Compound  Space group  Case  Functional  Remark  Work function Φ [eV]  measured
TiAl₄  -  (001) film, around 10 Å thick, {310} surface in the parent cubic setting, substitutional Ni on the outermost Al sites  GGA-PBE  -  4.60  -
(112̄0)-oriented rhombohedral Hf₄N₃ surface  R3m, no. 160  film thickness 4.8 Å  GGA-PBE  -  3.49  -
(010)-oriented orthorhombic NbMo surface  Cmmm, no. 65  film thickness 9.1 Å  LDA  -  4.74  -
Nb3Sn  -  (111) film, about 7 Å thick  rVV10  -  4.77  -
(101̄0)-oriented hexagonal Sn₂CGe surface  P6₃mc, no. 186  film thickness 10.1 Å  GGA-PBE  -  4.61  -
(100)-oriented monoclinic MoRuGe₂ surface  P2₁, no. 4  film thickness 9.8 Å  GGA-PBEsol  -  4.63  -
(110)-oriented cubic DyLaCdZn surface  F4̄3m, no. 216  film thickness 5.2 Å  LDA  -  3.38  -
(101̄0)-oriented hexagonal Hf₃CN₂ surface  P6₃22, no. 182  film thickness 14.2 Å  r²SCAN  -  3.91  -
SnGeSSe₃  -  aluminum dopant on a germanium site in a sheet, 16.7% Al substitution  LDA  doubtful  6.13  -
CoNiSi4  R-3m  (11-20) surface, 7.5 Å film  LDA  -  5.19  -
(112̄0)-oriented hexagonal Ag₂O surface  -  film thickness 6.2 Å  r²SCAN  -  4.96  -
hcp Ag  P63/mmc  (11-20) surface, 5.9 Å film  GGA-PBE  -  4.18  Ag (Fm-3m): work function = 4.74 eV